Computed values

* pristine TiN(100) against an amorphous SiO2 surface carrying 4.1 OH groups per nm², initial uptake of (2,4-dimethylpentadienyl)(ethylcyclopentadienyl)ruthenium after the inhibitor ethanol (100 Pa; a full layer wherever it stays), precursor at 10 Pa: transition-state theory on r²SCAN+rVV10 (no better than guessing on published processes) (remark: this method missed its lab check on sticking probabilities; first steps on ideal surfaces, not a film's selectivity; one patch of a glass that a learned potential made; the slab has a lower form; this approach missed its lab check on selectivity; uptake on SiO2 is rough; uptake on TiN(100) is rough) lg of the uptake rate on TiN(100) relative to that on SiO2, at 250 °C -53.6, lg of the uptake rate on TiN(100) relative to that on SiO2, at 350 °C -45.9